Compound & Space group & Theory & Result \\
\hline
Zn₂InTaN₄ & Pmn2₁ & r2SCAN & Zn 3d electron count per atom (filled states) 10; occupied Zn 3d band center relative to the valence band maximum -5.20 eV; In 5s electron count per atom (filled states) 0.8; occupied In 5s band center relative to the valence band maximum -6.72 eV; In 5p electron count per atom (filled states) 1.0; occupied In 5p band center relative to the valence band maximum -3.27 eV \\
Nb₂PtN & Cmcm & r2SCAN & Nb 4d electron count per atom (filled states) 3.9; niobium 4d band centre (filled states only, Fermi level at zero) -3.26 eV; Pt 5d electron count per atom (filled states) 8.8; platinum 5d band centre (filled states only, Fermi level at zero) -4.16 eV; N 2p electron count per atom (filled states) 4.0; nitrogen 2p band centre (filled states only, Fermi level at zero) -6.00 eV \\
Sc2MnZnC & P4/mmm & r2SCAN & C 2p electron count per atom (filled states) 3.6; carbon 2p band centre (filled states only, Fermi level at zero) -3.24 eV \\
Zr4PtCu & Cmmm & r2SCAN & Zr 4d electron count per atom (filled states) 3.1; zirconium 4d band centre (filled states only, Fermi level at zero) -1.84 eV; Pt 5d electron count per atom (filled states) 8.9; platinum 5d band centre (filled states only, Fermi level at zero) -4.21 eV; Cu 3d electron count per atom (filled states) 9.7; copper 3d band centre (filled states only, Fermi level at zero) -3.38 eV \\
LiCa₂IO₆ & P2₁/c & r2SCAN & I 5p electron count per atom (filled states) 1.4; occupied I 5p band center relative to the valence band maximum -5.63 eV; O 2p electron count per atom (filled states) 5.1; occupied O 2p band center relative to the valence band maximum -1.86 eV \\
Cs2LaNp3O12 & C2/m & r2SCAN+U & Np 6d electron count per atom (filled states) 1.7; occupied Np 6d band center relative to the valence band maximum -3.15 eV; Np 5f electron count per atom (filled states) 3.5; occupied Np 5f band center relative to the valence band maximum -1.52 eV; O 2p electron count per atom (filled states) 4.5; occupied O 2p band center relative to the valence band maximum -2.03 eV \\
LiCaPdF₆ & P4₂nm & r2SCAN & Pd 4d electron count per atom (filled states) 7.9; occupied Pd 4d band center relative to the valence band maximum -3.05 eV; F 2p electron count per atom (filled states) 5.7; occupied F 2p band center relative to the valence band maximum -3.71 eV \\
ScBe₅ & P6/mmm & r2SCAN & Sc 3d electron count per atom (filled states) 1.7; scandium 3d band centre (filled states only, Fermi level at zero) -1.74 eV \\
V₄Rh₅As₅ & I-4 & r2SCAN & V 3d electron count per atom (filled states) 3.8; occupied V 3d band center relative to the valence band maximum -1.78 eV; Rh 4d electron count per atom (filled states) 8.3; occupied Rh 4d band center relative to the valence band maximum -3.22 eV; As 4s electron count per atom (filled states) 1.6; occupied As 4s band center relative to the valence band maximum -11.46 eV \\
Pd₂PtBi₄ & R-3m & r2SCAN & Pd 4d electron count per atom (filled states) 9.3; palladium 4d band centre (filled states only, Fermi level at zero) -3.15 eV; Pt 5d electron count per atom (filled states) 9.1; platinum 5d band centre (filled states only, Fermi level at zero) -3.16 eV; Bi 6s electron count per atom (filled states) 1.9; bismuth 6s band centre (filled states only, Fermi level at zero) -10.99 eV \\
Pd2Sn8Sb & P1 & r2SCAN & Sb 5s electron count per atom (filled states) 1.7; antimony 5s band centre (filled states only, Fermi level at zero) -9.15 eV; Sb 5p electron count per atom (filled states) 3.2; antimony 5p band centre (filled states only, Fermi level at zero) -2.96 eV \\
C₂₀O₂I₂F₈ & P2₁/c & r2SCAN+rVV10 & F 2p electron count per atom (filled states) 5.1; occupied F 2p band center relative to the valence band maximum -6.54 eV \\
VPd9Cu2 & P4/mmm & r2SCAN & V 3d electron count per atom (filled states) 3.7; vanadium 3d band centre (filled states only, Fermi level at zero) -2.07 eV; Pd 4d electron count per atom (filled states) 9.3; palladium 4d band centre (filled states only, Fermi level at zero) -2.82 eV; Cu 3d electron count per atom (filled states) 9.8; copper 3d band centre (filled states only, Fermi level at zero) -2.08 eV \\
Hf3Ir6Si5 & Pmmn & r2SCAN & Hf 5d electron count per atom (filled states) 3.1; hafnium 5d band centre (filled states only, Fermi level at zero) -3.44 eV; Ir 5d electron count per atom (filled states) 8.0; iridium 5d band centre (filled states only, Fermi level at zero) -3.95 eV; Si 3p electron count per atom (filled states) 2.9; silicon 3p band centre (filled states only, Fermi level at zero) -5.00 eV \\
La₂Rh₃Si₅ & Ibam & r2SCAN & La 5d electron count per atom (filled states) 2.3; lanthanum 5d band centre (filled states only, Fermi level at zero) -2.89 eV; La 4f electron count per atom (filled states) 0.2; lanthanum 4f band centre (filled states only, Fermi level at zero) -2.11 eV; Rh 4d electron count per atom (filled states) 8.3; rhodium 4d band centre (filled states only, Fermi level at zero) -3.11 eV \\
Cs₂LaLuS₄ & P-3m1 & r2SCAN+rVV10 & Cs 5p electron count per atom (filled states) 5.9; occupied Cs 5p band center relative to the valence band maximum -7.83 eV; La 5d electron count per atom (filled states) 1.8; La 4f electron count per atom (filled states) 0.2; occupied La 4f band center relative to the valence band maximum -0.75 eV; Lu 5d electron count per atom (filled states) 1.7 \\
Li₃Zn₂SbO₆ & C2/m & r2SCAN & O 2p electron count per atom (filled states) 5.2; occupied O 2p band center relative to the valence band maximum -2.55 eV \\
LaMnIrSi2 & I-4m2 & r2SCAN & La 5d electron count per atom (filled states) 2.4; lanthanum 5d band centre (filled states only, Fermi level at zero) -2.95 eV; La 4f electron count per atom (filled states) 0.2; lanthanum 4f band centre (filled states only, Fermi level at zero) -2.27 eV; Mn 3d electron count per atom (filled states) 5.6; manganese 3d band centre (filled states only, Fermi level at zero) -3.02 eV \\
AuZnGe & F-43m & r2SCAN & Ge 4p electron count per atom (filled states) 3.2; germanium 4p band centre (filled states only, Fermi level at zero) -3.47 eV \\
V9GaGeSi & Pmm2 & r2SCAN & Ge 4s electron count per atom (filled states) 1.3; germanium 4s band centre (filled states only, Fermi level at zero) -9.64 eV; Ge 4p electron count per atom (filled states) 3.3; germanium 4p band centre (filled states only, Fermi level at zero) -3.64 eV; Si 3p electron count per atom (filled states) 3.2; silicon 3p band centre (filled states only, Fermi level at zero) -3.56 eV \\
NiAl₂Si₂ & Immm & r2SCAN & Ni 3d electron count per atom (filled states) 8.9; nickel 3d band centre (filled states only, Fermi level at zero) -3.30 eV; Al 3p electron count per atom (filled states) 2.0; aluminum 3p band centre (filled states only, Fermi level at zero) -4.58 eV; Si 3p electron count per atom (filled states) 3.0; silicon 3p band centre (filled states only, Fermi level at zero) -3.90 eV \\
Sc₄Au₂ZnGa & R-3m & r2SCAN & Sc 3d electron count per atom (filled states) 1.9; scandium 3d band centre (filled states only, Fermi level at zero) -2.16 eV; Au 5d electron count per atom (filled states) 9.6; gold 5d band centre (filled states only, Fermi level at zero) -5.27 eV; Zn 3d electron count per atom (filled states) 9.9; zinc 3d band centre (filled states only, Fermi level at zero) -7.42 eV \\
MgNi₁₅Al₄ & P4/mmm & r2SCAN & Ni 3d electron count per atom (filled states) 8.9; nickel 3d band centre (filled states only, Fermi level at zero) -2.01 eV; Al 3p electron count per atom (filled states) 2.4; aluminum 3p band centre (filled states only, Fermi level at zero) -4.34 eV \\
Rb₃Pm₂ErO₆ & C2/m & r2SCAN & Rb 4p electron count per atom (filled states) 5.9; occupied Rb 4p band center relative to the valence band maximum -9.95 eV; Pm 5d electron count per atom (filled states) 1.3; occupied Pm 5d band center relative to the valence band maximum -1.53 eV; Er 5d electron count per atom (filled states) 1.2; occupied Er 5d band center relative to the valence band maximum -1.48 eV \\
patronite VS₄ & - & r2SCAN+rVV10 & V 3d electron count per atom (filled states) 3.9; occupied V 3d band center relative to the valence band maximum -2.21 eV; S 3p electron count per atom (filled states) 4.2; occupied S 3p band center relative to the valence band maximum -3.89 eV \\
Eu₅Cd₂Sb₅F & Cmcm & r2SCAN+rVV10 & Sb 5s electron count per atom (filled states) 1.5; antimony 5s band centre (filled states only, Fermi level at zero) -9.50 eV; Sb 5p electron count per atom (filled states) 3.8; antimony 5p band centre (filled states only, Fermi level at zero) -2.57 eV; F 2p electron count per atom (filled states) 5.5; fluorine 2p band centre (filled states only, Fermi level at zero) -7.09 eV \\
Ta3WRu & Cmcm & r2SCAN & Ta 5d electron count per atom (filled states) 3.9; tantalum 5d band centre (filled states only, Fermi level at zero) -2.66 eV; W 5d electron count per atom (filled states) 5.2; tungsten 5d band centre (filled states only, Fermi level at zero) -2.36 eV; Ru 4d electron count per atom (filled states) 7.2; ruthenium 4d band centre (filled states only, Fermi level at zero) -3.25 eV \\
Sc₆Sn₂ON & Fm-3m & r2SCAN & Sc 3d electron count per atom (filled states) 1.9; scandium 3d band centre (filled states only, Fermi level at zero) -2.44 eV; Sn 5s electron count per atom (filled states) 1.4; tin 5s band centre (filled states only, Fermi level at zero) -8.65 eV; Sn 5p electron count per atom (filled states) 3.4; tin 5p band centre (filled states only, Fermi level at zero) -3.21 eV \\
ordered Mg₂RuGe₀.₅Si₀.₅ & P-6m2 & r2SCAN & Si 3p electron count per atom (filled states) 3.3; silicon 3p band centre (filled states only, Fermi level at zero) -3.32 eV \\
SbI₂Cl & Imm2 & r2SCAN+rVV10 & Sb 5s electron count per atom (filled states) 1.9; occupied Sb 5s band center relative to the valence band maximum -8.11 eV; Sb 5p electron count per atom (filled states) 2.3; I 5p electron count per atom (filled states) 5.2; occupied I 5p band center relative to the valence band maximum -1.66 eV; Cl 3p electron count per atom (filled states) 5.4 \\
Cs₂TiS₃ & Cmcm & r2SCAN+rVV10 & Cs 5p electron count per atom (filled states) 6.0; occupied Cs 5p band center relative to the valence band maximum -8.03 eV; Ti 3d electron count per atom (filled states) 2.6; S 3p electron count per atom (filled states) 4.9; occupied S 3p band center relative to the valence band maximum -1.77 eV \\
CaCu₆Ga₁₂ & R-3m & r2SCAN & Cu 3d electron count per atom (filled states) 9.7; copper 3d band centre (filled states only, Fermi level at zero) -3.93 eV; Ga 4s electron count per atom (filled states) 1.2; gallium 4s band centre (filled states only, Fermi level at zero) -6.46 eV; Ga 4p electron count per atom (filled states) 2.3; gallium 4p band centre (filled states only, Fermi level at zero) -4.07 eV \\